LC-ωPBE run on Si dangling bond (Si₂Ge back-bonds) near the interface of SiO₂ with Si₀.₅Ge₀.₅(001) strained to the Si lattice, 0.8 Å into the Si0.5Ge0.5 from interface 2, total charge 0, reaction: Si• + HCl → Si-Cl + H (remark: one path at one site in one model; the released atom ends up bonded, not free; not checked against measurements) finished: energy of the initial state relative to the neutral dangling bond alone and HCl in the gas = 1.39 eV, energy of the final state relative to the neutral dangling bond alone and HCl in the gas = 0.45 eV
RPBE run on a Si dangling bond (backed by three Si) near the interface of Al2O3 on Si(001), 0.5 Å into the Si from interface 2, the lower (001) face of Si against Al2O3, total charge 0, reaction: among the atoms of Si• + HCl, a step that breaks O-H (remark: one path at one site in one model; the start was held apart, and is no minimum; the start differs between HSE06 and r2SCAN; not checked against measurements) finished: energy of the initial state relative to the neutral dangling bond alone and HCl in the gas = 0.83 eV